crystal	symmetry	theory	remark	result	observed
Hf6IrSn2	#189	r2SCAN	-	unscreened plasma energy of free electrons 4.13 eV; least unscreened plasma energy over polarisations 1.98 eV; lowest plasmon 17.70 eV; sunlight absorbed by an opaque piece 45 %; daylight through a 10 nm film 25 %; width of hyperbolic range 0.00 eV	-
C8H6ClF3N2O4	#2	r2SCAN+rVV10	-	elastic constant (C44) 7.3 GPa; elastic constant (C55) 3.8 GPa; elastic constant (C66) 2.3 GPa; elastic constant (C14) -2.3 GPa; elastic constant (C15) -1.2 GPa; elastic constant (C16) -1.3 GPa	-
LiScPdGe	F-43m	HSE06	-	calculated least direct gap 1.29 eV; calculated band gap with spin-orbit coupling 0.79 eV	-
C19H15F3N2	#2	r2SCAN+rVV10 shifted to the HSE06 gap	-	onset of direct absorption at 1 per μm 3.59 eV; calculated onset above band gap 0.05 eV; onset of direct absorption at 10 per μm 3.66 eV; direct absorption at 589 nm 0.00 per μm; efficiency of an ideal solar cell 0.5 μm thick by direct absorption 0.9 %	-
HfNbSn	#129	r2SCAN	-	permittivity at 633 nm (ε1) 2.7; permittivity at 633 nm (ε2) 18	-
TiSn7O16	#71	r2SCAN	-	bulk over shear modulus 2.10; longitudinal sound speed 7.21 km/s; transverse sound speed 3.89 km/s; mean sound speed 4.34 km/s; Debye temperature 567 K; minimum lattice thermal conductivity 1.6 W/(m K)	-
Sb2O(SO4)(TeO3)	#2	r2SCAN	-	elastic constant (C44) 24.7 GPa; elastic constant (C55) 14.4 GPa; elastic constant (C66) 31.8 GPa; elastic constant (C14) 6.0 GPa; elastic constant (C15) -5.1 GPa; elastic constant (C16) 2.4 GPa	-
Ti6CP2	C2/m	r2SCAN	-	resistivity times mean free path along worst axis 29.8 ×10⁻¹⁶ Ω m²	-
Er3Fe5O12	Ia-3d	r2SCAN+U	4f levels left out	energy above hull 4 meV/atom; density 6.92 g/cm³; net moment without 4f moments 5 μB per formula unit	density = 6.87 g/cm³ (garnet, X-ray density)
Cs2CeSm2S6	#12	r2SCAN+rVV10	-	formation energy -2.1 eV/atom	-
BaIrCuGa2	P4/mmm	r2SCAN	-	quadrupole coupling size (Cu) 66.8 MHz; highest NQR line (Cu) 33.4 MHz; field gradient Vzz (Ga) -23.8 ×10²¹ V/m²; field gradient's asymmetry (Ga) 0.20; quadrupole coupling size (Ga) 98.6 MHz; highest NQR line (Ga) 49.6 MHz	-
ScTiP	#129	r2SCAN	-	volume 17 Å³/atom	-